Simulation summary

| Formula | Space group | Case | Theory | Result |
|---|---|---|---|---|
| Cr2InS4 | I41/amd | - | PBEsol | density of states within about 0.4 eV of the Fermi level 0.481 states/eV per atom; spin polarisation near the Fermi level -1.03 %; largest spin moment on one atom 2.773 μB |
| NbVC | C2/m | (010) surface, 4.5 Å film | r2SCAN | surface energy 3.01 J/m² |
| TiAu3Zn2 | P4/mmm | - | PBEsol | volume 15.7 Å³ per atom |
| (010)-oriented Ti2Te3 surface | C2/m | 5.6 Å thin film | PBEsol | surface energy 0.86 J/m² |